1. c-boron nitride, Mg substituting for B adjacent to a B monovacancy (Mg_{B}–V_{B}), charge -1, spin 1/2, about C1 symmetry, nucleus: B with 4 N at 1.50 to 1.58 Å, 1.53 Å from the atom with the most spin: r2SCAN on HSE06 geometries (remark: the ground state is unsure; in a test radical the isotropic part was over 25% off the all-electron value) a_iso(¹¹B) -17.9 MHz, ¹¹B anisotropic hyperfine constant b (A∥ = a + 2b) 2.14 MHz